Ga-Zn-O in the amorphous phase (Ga:Zn at. ratio 5:1), Ga atom (with a share of the trapped electrons; neighbours O at 1.83, 1.90 and 1.95 Å; nearest metal Ga at 2.43 Å; 3.82 Å from the defect) at interstitial H (charge -1; as a hydroxyl; nearest metals Ga at 2.4 Å, Ga at 2.5 Å, Ga at 2.8 Å, Ga at 3.0 Å and Ga at 3.2 Å); r2SCAN ΔSCF (remark: not checked against measurements; a learned potential made the glass; metals trap two of the electrons; includes a lasting rearrangement of the glass; without the cell's charged background, about 0.2 eV higher per unit of positive charge); Ga 2p core-level shift (CLS) from the mean Ga binding energy in the pristine film: -1.00 eV